* AlLaP₂O₆ in R-3m, under 10 GPa: PBEsol mean atomic volume 11 Å3/atom
* CeIrAl4Ga2 in P4/mmm: PET-OMat-S (machine-learned potential) mean atomic volume 19 Å3/atom